According to r2SCAN+rVV10 shifted to the HSE06 gap, PdSnS$_4$ (space group P2/m) has a refractive index at long wavelengths of 3.21, an electronic permittivity of 10.3, a refractive index at 589 nm of 3.90, a birefringence at long wavelengths of 0.471, a birefringence at 589 nm of 0.680 and an onset of direct absorption at 1 per μm of 1.67 eV.

At the r2SCAN shifted to the HSE06 gap level, nickel thiogallate (NiGa$_2$S$_4$) (space group C2) shows a refractive index at long wavelengths of 2.39, an electronic permittivity of 5.73, a refractive index at 589 nm of 2.57, a birefringence at long wavelengths of 0.117, a birefringence at 589 nm of 0.182 and an onset of direct absorption at 1 per μm of 2.47 eV.

At the r2SCAN+U shifted to the HSE06 gap level, SrFeAlO$_4$ (space group I$\bar{4}$) shows a refractive index at long wavelengths of 1.74, an electronic permittivity of 3.03, a refractive index at 589 nm of 1.77, a birefringence at long wavelengths of 0.065, a birefringence at 589 nm of 0.072 and a Abbe number of 31.

At the r2SCAN shifted to the HSE06 gap level, KPbPdF$_6$ (space group Imma) shows a refractive index at long wavelengths of 1.71, an electronic permittivity of 2.94, a refractive index at 589 nm of 1.79, a birefringence at long wavelengths of 0.105, a birefringence at 589 nm of 0.215 and a Abbe number of 9.7.

According to r2SCAN+rVV10 shifted to the HSE06 gap, CdAlBr$_4$ (space group P$\bar{1}$) has a refractive index at long wavelengths of 1.94, an electronic permittivity of 3.75, a refractive index at 589 nm of 2.01, a birefringence at long wavelengths of 0.109, a birefringence at 589 nm of 0.160 and a Abbe number of 17.

According to r2SCAN+rVV10 shifted to the HSE06 gap, C$_9$H$_{16}$N$_3$O$_5$P (space group P$\bar{1}$) has a refractive index at long wavelengths of 1.67, an electronic permittivity of 2.77, a refractive index at 589 nm of 1.69, a birefringence at long wavelengths of 0.202, a birefringence at 589 nm of 0.227 and a Abbe number of 32.

According to r2SCAN shifted to the HSE06 gap, Na$_3$Ca$_2$TaO$_6$ (space group C2/m) has a refractive index at long wavelengths of 1.81, an electronic permittivity of 3.26, a refractive index at 589 nm of 1.84, a birefringence at long wavelengths of 0.052, a birefringence at 589 nm of 0.055 and a Abbe number of 39.

At the r2SCAN+rVV10 shifted to the HSE06 gap level, CuMoTeO$_6$ (space group P2$_1$2$_1$2) shows a refractive index at long wavelengths of 2.12, an electronic permittivity of 4.49, a refractive index at 589 nm of 2.17, a birefringence at long wavelengths of 0.155, a birefringence at 589 nm of 0.172 and a Abbe number of 27.